Calculated properties

CsPt2Se3 [R-3m] by r2SCAN → calculated energy band gap 1.2 eV
trigonal ordered Hg0.25Zn0.75S0.75Se0.25 [#156], +1% uniaxial strain along [1-100] by optB88-vdW → calculated energy band gap 1.0 eV
rhombohedral BaSrNBr [#160], -1.2% uniaxial strain along [0001] by LAK → calculated energy band gap 1.8 eV
tetragonal ordered LaGa0.5Al0.5S3 [#123] by LDA → calculated energy band gap 0.0 eV